## Hg3AsCl2Br (Pm)
MACE-MPA-0 (machine-learned potential) results
remark: without LO-TO splitting
highest phonon wavenumber at q = 0 (without LO–TO splitting): 230 1/cm

## C10H8Cl2F2N2Pt (P-1), at 0.5 gigapascals
LDA results
remark: doubtful
hole effective mass (harmonic mean over directions): 8.617 m_0

## In3AlP2As2 (Cmm2)
r²SCAN0 results
theoretical E_gap: 2.36 eV

## CrFe2Rh (I4/mmm)
MACE-MPA-0 (machine-learned potential) results
bulk modulus: 149 GPa

## Ca3Al2In4 (C2/m)
HSEsol results
remark: doubtful: this method may have relaxed the cell to another structure than the given one
average volume per atom: 25.2 A^3/atom

## Ta2Mo5 (R-3m), (10-10) in-plane biaxial strain of +2%
EAM (force field) results
E(ε) − E(0): 15.50 meV/atom
mean in-plane normal stress in the tension-positive convention: 7.526 GPa

## Hf4ZnIn3 (I4/mmm)
PET-OMat-S (machine-learned potential) results
C44: 74.00 GPa
isotropic Poisson ratio (VRH): 0.300
longitudinal wave speed cL in a polycrystal: 3.783 km/s
transverse elastic wave velocity in the polycrystal: 2.022 km/s
ΘD (elastic): 244.5 K

## YMnFeSi2 (F222), atomic ordering with F222 symmetry
PBEsol results
D(E) averaged from about 0.4 eV below to about 0.4 eV above EF: 0.755 states/eV per atom
spin polarisation of the electronic states near the Fermi level: -35.76 %
largest local magnetic moment (spin contribution): 1.922 μB
ΔE vs. I-4m2 order: 13.10 meV/atom

## CaSiN2 (P4/nmm)
PBEsol results
remark: doubtful: the cell is unstable against strain in DFT
C11: 187.9 GPa
C12: 293.7 GPa
C13: 61.83 GPa
C33: 277.8 GPa
C44: 78.89 GPa

## RhPdAs (P-62m), +2% uniaxial strain along [0001]
HSE06 results
D(E) averaged from about 0.2 eV below to about 0.2 eV above EF: 0.174 states/eV per atom

## HgZn3Se3Te (R3m)
mBEEF results
hole effective mass (harmonic mean over directions): 0.206 m_0

## ordered PtTe0.75Se1.25 (Pm)
SevenNet-l3i5 (machine-learned potential) results
average volume per atom: 23.4 A^3/atom

## Fe5Pt4 (I4/mmm), spin polarization neglected
TM results
D(E) averaged from about 0.4 eV below to about 0.4 eV above EF: 1.556 states/eV per atom

## MgCu3S3Te (P3m1)
vdW-DF3-opt1 results
D(E) averaged from about 0.4 eV below to about 0.4 eV above EF: 0.650 states/eV per atom

## Hf2TiCrN4 (Pmm2), (100) in-plane biaxial strain of -0.8%
PBEsol results
theoretical E_gap: 0.00 eV

## Mo5Sb4 (I4/m)
r2SCAN results
average volume per atom: 19.8 A^3/atom